DFT results

Crystal  Space group  Theory  Result
Bi2CoTiO6  #146  r²SCAN+U  minimum titanium–oxygen bond distance d_min 1.89 Å; minimum cobalt–oxygen bond distance d_min 2.04 Å; minimum bismuth–oxygen bond distance d_min 2.24 Å
YNi2Cu10  #69  r²SCAN  Cu–Cu nearest-neighbor distance 2.38 Å; Ni–Ni nearest-neighbor distance 2.38 Å; minimum nickel–copper bond distance d_min 2.40 Å; minimum yttrium–copper bond distance d_min 2.94 Å
C8H6IN3  #33  r²SCAN+rVV10  minimum carbon–hydrogen bond distance d_min 1.08 Å; minimum carbon–nitrogen bond distance d_min 1.33 Å; N–N nearest-neighbor distance 1.33 Å; C–C nearest-neighbor distance 1.39 Å; minimum carbon–iodine bond distance d_min 2.06 Å
Tl5LaS4  #12  r²SCAN+rVV10  minimum thallium–sulfur bond distance d_min 2.81 Å; minimum lanthanum–sulfur bond distance d_min 2.88 Å
SrCu4Al6  #187  r²SCAN  minimum copper–aluminum bond distance d_min 2.47 Å; minimum strontium–aluminum bond distance d_min 3.21 Å
C20H26CoF8N4O10  P-1  r²SCAN+rVV10  minimum hydrogen–oxygen bond distance d_min 0.99 Å; minimum hydrogen–carbon bond distance d_min 1.08 Å; minimum carbon–oxygen bond distance d_min 1.24 Å; minimum nitrogen–carbon bond distance d_min 1.33 Å; minimum carbon–fluorine bond distance d_min 1.36 Å; minimum cobalt–oxygen bond distance d_min 2.06 Å
La2Pd4Sn3  #64  r²SCAN  minimum palladium–tin bond distance d_min 2.71 Å; minimum lanthanum–palladium bond distance d_min 2.97 Å
CrFeRh2  #139  r²SCAN  minimum chromium–rhodium bond distance d_min 2.62 Å; minimum iron–rhodium bond distance d_min 2.62 Å
Ti3Ni2Rh2As4  #6  r²SCAN  minimum nickel–arsenic bond distance d_min 2.30 Å; minimum rhodium–arsenic bond distance d_min 2.40 Å; minimum titanium–arsenic bond distance d_min 2.50 Å
LaFeIn  #12  r²SCAN  Fe–Fe nearest-neighbor distance 2.50 Å; minimum iron–indium bond distance d_min 2.70 Å; minimum lanthanum–iron bond distance d_min 2.80 Å
Tl8Br4Cl3F  #12  r²SCAN+rVV10  minimum thallium–fluorine bond distance d_min 2.80 Å; minimum thallium–chlorine bond distance d_min 3.13 Å; minimum thallium–bromine bond distance d_min 3.24 Å
AlAsO4  #4  r²SCAN  minimum arsenic–oxygen bond distance d_min 1.66 Å; minimum aluminum–oxygen bond distance d_min 1.72 Å